HSE06 gives the rubidium copper uranium sulfide Rb2Cu2US4 (space group C2/m, No. 12) a calculated smallest valence-to-conduction band separation at the same k-point of 2.16 eV.
HSE06 predicts that the rubidium thallium silver chloride RbTlAg2Cl4 (space group I222, No. 23) has a calculated smallest valence-to-conduction band separation at the same k-point of 3.62 eV, a calculated E_gap with SO coupling of 2.95 eV and a calculated smallest same-k valence-to-conduction gap with SOC of 3.47 eV.